Task: estimate the r²SCAN result for interstitial Cu diffusion in MoN (space group Pnma) (b < c < a).
Answer: Bader charge of Cu (at the transition state) 0.10 e, magnetic moment of Cu (at the transition state) 0.0 μB, relaxation volume (at the transition state) 18.4 Å³, shortest Cu-N distance (at the transition state) 1.73 Å and shortest Cu-Mo distance (at the transition state) 2.20 Å

Q: What does r²SCAN on r²SCAN+rVV10 geometries give for a surface Cu atom (bonded to H and 9 Cu, and to Al of the adsorbate; 0.1 Å above the adsorbate-free surface's top heavy atom; one of 2 alike) beside reacted AlH3(NEtMe2) (split into C4H13AlN (on Cu) and H (on Cu)) on bare Cu(111) (coverage 1.14 per nm²) (remark: other products may be lower)?
A: The Bader charge of Cu (ground state) is -0.32 e and the Bader charge of Cu (with the core hole, counting its charge) is 0.20 e.

Task: estimate the r²SCAN result for a single interstitial Cu atom in a-InGaZnO₄ (q = +1, average of the lowest-energy sites of the cells) (remark: a learned potential made the glass).
Answer: Bader charge of Cu 0.76 e and net spin moment 0 μB

Task: estimate the r²SCAN result for the Va(O)-N(O) complex in cuprite (Cu₂O) (charge -1, atom: Cu with 1 O at 1.95 Å and 3 Cu at 2.44 Å, 1.4 Å from the defect) (remark: the vacancy's electrons may be shared out unevenly).
Answer: Bader charge of Cu (ground state) 0.22 e and change in the Bader charge of Cu (from the perfect crystal) -0.33 e

Task: estimate the r²SCAN+rVV10 result for one Cu atom on suspended single-layer h-BN with a double vacancy (relaxed adsorption geometry).
Answer: Bader charge of Cu 0.53 e, Hirshfeld moment of Cu 0.29 μB, net spin moment 1 μB, shortest Cu-N distance 1.86 Å and shortest Cu-B distance 2.05 Å

Q: What does r²SCAN give for interstitial Cu diffusion in HfB₂ (space group P6/mmm)?
A: The Bader charge of Cu (at the transition state) is -0.40 e, the magnetic moment of Cu (at the transition state) is 0.0 μB, the relaxation volume (at the transition state) is 18.3 Å³, the shortest Cu-B distance (at the transition state) is 2.03 Å and the shortest Cu-Hf distance (at the transition state) is 2.08 Å.

Task: estimate the r²SCAN result for one extra Cu atom in porous carbon-doped silicon oxide (SiCOH) with two methyl groups for each three Si (q = 0, average of the lowest-energy sites of the cells) (remark: the glass is a bond-switching model).
Answer: Bader charge of Cu 0.05 e and net spin moment 1 μB

Task: estimate the r²SCAN+rVV10 result for a lone Cu atom on free-standing graphene with a 4-vacancy cluster comprising one C site and its three adjacent sites (relaxed adsorption geometry).
Answer: Bader charge of Cu 0.75 e and shortest Cu-C distance 1.85 Å

Q: What does r²SCAN give for an extra Cu atom in amorphous W64B20N16 (relaxed from the largest voids, mean over sites) (remark: a learned potential made the glass)?
A: The Bader charge of Cu (at rest) is 0.01 e, the Bader volume of Cu (at rest) is 10.7 Å³, the magnetic moment of Cu (at rest) is 0.0 μB and the distance from Cu to its nearest atom (at rest) is 2.03 Å.

Task: estimate the r²SCAN result for Cu on W's site in amorphous W2C (mean over sites) (remark: a learned potential made the glass).
Answer: Bader charge of Cu 0.12 e, Bader volume of Cu 11.3 Å³, magnetic moment of Cu 0.0 μB and distance from Cu to its nearest atom 2.10 Å

Q: What does r²SCAN give for brittle cleavage along a (111) sheet of Cu solutes occupying Pt lattice sites in Pt (space group Fm3̄m) (3.72 Cu atoms/nm² (1 per 4 primitive in-plane cells), charge-neutral supercell, cleavage plane between atomic layers 2.27 Å apart, Cu in the crystal prior to cleavage) (remark: a lower, probably false magnetic state was set aside)?
A: The Bader charge of Cu is 0.48 e, the shortest Cu-Pt distance is 2.73 Å and the expansion normal to the sheet is -0.08 Å.

Q: What does r²SCAN give for interstitial Cu diffusion in TaC (space group Fm3̄m)?
A: The Bader charge of Cu (in the lowest state) is 0.15 e, the magnetic moment of Cu (in the lowest state) is 0.0 μB, the relaxation volume (in the lowest state) is 16.0 Å³, the shortest Cu-C distance (in the lowest state) is 1.96 Å and the shortest Cu-Ta distance (in the lowest state) is 2.29 Å.